Computed values

crystal; case; method; remark; IR intensity per cell summed over both in-plane directions [km/mol]
α-cristobalite SiO2(101) with 2.4 OSiMe3 and 2.4 OH per nm²; band of the C-H stretch of CH3 bonded to Si (one mode per cell) at the reacting site after the step O-H* + HfCl4 → O-HfCl3* + HCl, 1.6 nm² cell; DFT (PBEsol); "not checked against measurements; one of several forms of this termination; the product may have lower forms; rough, from few k-points"; 5.8